diamond cubic Si, substitutional As atom paired with interstitial N (As(Si)–N(i)), charge +1, spin 1/2, about C1 symmetry, nucleus: Si with 4 Si at 2.33 to 2.36 Å, 3.72 Å from the atom with the most spin, the higher in isotropic coupling's size of 2 such
functional: DD-PBE0 on HSE06 geometries
remark: this charge is never the stable one; the isotropic part lacks core polarization
isotropic ²⁹Si hyperfine coupling a: -22.1 MHz
axial ²⁹Si hyperfine coupling b (A∥ = a + 2b): -3.48 MHz